DFT results

| crystal | case | theory | remark | isotropic ²⁹Si hyperfine coupling a [MHz] | axial ²⁹Si hyperfine coupling b (A∥ = a + 2b) [MHz] |
|---|---|---|---|---|---|
| diamond cubic Si | substitutional Pt paired with the C interstitial (Pt<sub>Si</sub>–C<sub>i</sub>), charge -1, spin 1/2, about Cs symmetry, nucleus: Si with 4 Si at 2.34 to 2.36 Å, 5.27 Å from the atom with the most spin, mean of 2 alike | HSE06 | the isotropic part lacks core polarization | -13.3 | -1.43 |